First-principles data

With r²SCAN+rVV10, we obtain for the reaction O-H* + TiCl4 → O-TiCl3* + HCl (first ligand exchange) on TiN(111), with a full layer of O in the places of the next N, and H on one O in three (0.93 nm² surface cell) (remark: a structure isn't fully relaxed) a zero-point correction to the activation barrier (from the adsorbed state) of -0.11 eV, a zero-point correction to the transition-state energy (relative to the separated reactants) of -0.10 eV and a zero-point correction to the reaction energy (from the separated reactants to the separated products) of -0.14 eV.

With r²SCAN+rVV10, we obtain for the etch step (*Ge)2(*GeH)GeBr + HF(g) → (*Ge)2GeBrF + *GeH2 (HF breaking the Ge-Ge dimer bond) on H-terminated Ge(100)-(2×1) (one H per dimer atom) (1.28 nm² surface cell) a zero-point correction to the activation barrier (from the adsorbed state) of -0.08 eV, a zero-point correction to the transition-state energy (relative to the separated reactants) of -0.03 eV, a zero-point correction to the adsorption energy before reaction of 0.06 eV and a zero-point correction to the reaction energy (from the separated reactants to the product) of 0.01 eV.

With r²SCAN+rVV10, we obtain for the reaction O-SbCl2* + H2O → O-SbCl(OH)* + HCl (co-reactant's ligand exchange; following O-H* + SbCl3 → O-SbCl2* + HCl; the grafted Sb is bonded to one O of the surface) on α-cristobalite SiO2(101) surface with a single-silanol density of 4.9 nm⁻² (1.63 nm² surface cell) (remark: the saddle covers only part of the step) a zero-point correction to the activation barrier (from the adsorbed state) of -0.03 eV and a zero-point correction to the transition-state energy (relative to the separated reactants) of 0.09 eV.

Calculations on the etch step *AsH2 + *AsH → *As + AsH3(g) (AsH3 forming from AsH2 and a neighbouring AsH; once the site has reacted with 3 HBr) on bare (110) facet of InAs (1.57 nm² surface cell) with r²SCAN+rVV10 (remark: the initial surface may have a lower form) yield a zero-point correction to the activation barrier of -0.12 eV and a zero-point correction to the reaction energy (to the separated products) of -0.04 eV.

With r²SCAN+rVV10, we obtain for the reaction N-H* + InEt3 → N-InEt2* + C2H6 (first ligand exchange) on β-Si3N4(0001) with 6.0 NH2 and 6.0 NH per nm² (1.50 nm² cell) a zero-point correction to the activation barrier (from the adsorbed state) of -0.15 eV, a zero-point correction to the transition-state energy (relative to the separated reactants) of -0.12 eV, a zero-point correction to the adsorption energy before reaction of 0.03 eV and a zero-point correction to the reaction energy (from the separated reactants to the separated products) of 0.03 eV.

With r²SCAN+rVV10, we obtain for the reaction O-Ti(OiPr)3* + H2O → O-Ti(OH)(OiPr)2* + iPrOH (co-reactant's ligand exchange; following O-H* + Ti(OiPr)4 → O-Ti(OiPr)3* + iPrOH; the grafted Ti is bonded to two O and one OH of the surface) on a-Ta2O5 with 4.7 OH/nm² (1.27 nm² surface cell) (remark: one patch of a glass that a learned potential made) a zero-point correction to the activation barrier (from the adsorbed state) of -0.13 eV, a zero-point correction to the transition-state energy (relative to the separated reactants) of -0.01 eV, a zero-point correction to the adsorption energy before reaction of 0.12 eV and a zero-point correction to the reaction energy (from the separated reactants to the separated products) of 0.07 eV.

With r²SCAN+rVV10, we obtain for the reaction Al(CH3)3(g) → Al(CH3)2* + CH3* (dissociative adsorption; Al(CH3)2 goes to the Sb atom and CH3 to the Al atom) at two bonded surface atoms (bare Al and bare Sb) on clean AlSb(110) (1.61 nm² cell) a zero-point correction to the activation barrier (from the adsorbed state) of -0.02 eV, a zero-point correction to the transition-state energy (relative to the separated reactants) of 0.05 eV, a zero-point correction to the adsorption energy before reaction of 0.07 eV and a zero-point correction to the reaction energy (from the separated reactants to the product) of 0.05 eV.

Calculations on the reaction O-H* + O-Ta(NMe2)4* → (O)2Ta(NMe2)3* + HNMe2 (later ligand exchange; following O-H* + Ta(NMe2)5 → O-Ta(NMe2)4* + HNMe2; the grafted Ta is bonded to two O of the surface) on (001) surface of monoclinic ZrO2, hydroxylated with 7.5 bridging OH per nm² (1.07 nm² supercell) with r²SCAN+rVV10 yield a zero-point correction to the activation barrier of -0.08 eV.

With r²SCAN+rVV10, we obtain for the ligand transfer F* + AlCl(CH3)2 → Cl* + AlF(CH3)2, which hands Cl to a top Zr atom (originally bonded to 6 F) on amorphous form of ZrF4 (1.39 nm² surface cell) (remark: one site of one small amorphous model) a zero-point correction to the activation barrier (from the adsorbed state) of -0.02 eV, a zero-point correction to the transition-state energy (relative to the separated reactants) of 0.05 eV, a zero-point correction to the adsorption energy before reaction of 0.07 eV and a zero-point correction to the reaction energy (from the separated reactants to the separated products) of 0.00 eV.

With r²SCAN+rVV10, we obtain for the etch step *Zn + *OH + HF(g) + HF(g) → *Zn-F + HF(g) + H2O(g) (HF turning OH into H2O, with a second HF as the proton's relay) on hydroxylated wurtzite ZnO(10-10), with 3.0 terminal OH, 3.0 bridging OH and 3.0 H2O per nm² (1.34 nm² cell) (remark: the saddle covers only a later part of the step) a zero-point correction to the activation barrier (from the start of the path) of -0.01 eV and a zero-point correction to the transition-state energy (relative to the separated reactants) of 0.18 eV.

Calculations on the reaction Ge2H6(g) → GeH3* + GeH3* (dissociative adsorption) at the two atoms of one dimer (bare Si and bare Si) on strained Si0.25Ge0.75(001)-(2×1):H, lattice-matched in plane to Si (−3.0%), with the reaction site excluded from the H coverage (2.36 nm² surface cell) with r²SCAN+rVV10 (remark: one random arrangement of the alloy) yield a zero-point correction to the activation barrier (from the adsorbed state) of 0.01 eV, a zero-point correction to the transition-state energy (relative to the separated reactants) of 0.02 eV, a zero-point correction to the adsorption energy before reaction of 0.01 eV and a zero-point correction to the reaction energy (from the separated reactants to the product) of 0.03 eV.

With r²SCAN+rVV10, we obtain for the etch step *TaOCl2 + *Cl → TaOCl3(g) (the Ta is an adatom, and takes Cl from the terrace) on Cl-covered Ta(110) (0.8 Cl atoms per nm² on the terrace) (1.23 nm² surface cell) a zero-point correction to the activation barrier of -0.02 eV and a zero-point correction to the reaction energy (to the separated products) of -0.01 eV.